Q: What does r2SCAN+rVV10 give for tetragonal VLi₃S₄ (I4̄2m, No. 121)?
A: The mass per unit volume is 2.06 g/cm^3, the formation energy ΔEcp relative to the most competing phases is 29 meV atom⁻¹ and the cohesive energy is 3.99 eV/atom.

Q: What does r²SCAN give for Mn7Cl12 (R-3)?
A: The E_form is -1.40 eV/atom.

Q: What does GGA-PBE give for triclinic Mn₅Ni₂O₁₂ (P1̄, No. 2)?
A: The largest atomic magnetic moment is 2.34 Bohr magnetons, the saturation magnetic polarisation Js is 0.30 T and the E(lowest non-FM order) − E(FM) is -104 meV per magnetic atom.

Q: What does r²SCAN give for rhombohedral strontium titanate (R3m, No. 160)?
A: The bulk elastic modulus is 157 GPa.
In experiments on SrTiO3 (Pm-3m), the bulk modulus is 179 GPa.